Computed values

Si on C's site near the interface of nitrided SiO2 on the polar faces of 4H-SiC, 0.4 Å into the 4H-SiC from interface 2, the C face, (000-1), of 4H-SiC against nitrided SiO2, at a site bonded to 1 O + 3 Si
functional: HSE06
remark: one site in one model; this method missed its lab check
+1/0 trap level above the valence band edge of 4H-SiC: 0.12 eV
(+1/0) level below E$_C$ of 4H-SiC: 3.01 eV
+1/0 trap level above the valence band edge of amorphous SiO$_2$: 2.40 eV
separation between the amorphous SiO$_2$ conduction-band edge and the +1/0 trap level, E$_C$ − E$_t$: 5.08 eV

vacant Si site near the interface of Al$_2$O$_3$ on 4H-SiC(0001), 5.9 Å into the 4H-SiC from interface 1, the Si face, (0001), of 4H-SiC against Al2O3, at a site bonded to 4 C
functional: HSE06
remark: one site in one model; a metastable level; the defect moves or rebonds away from this site; this method missed its lab check
+1/-1 trap level above the valence band edge of 4H-SiC: 2.07 eV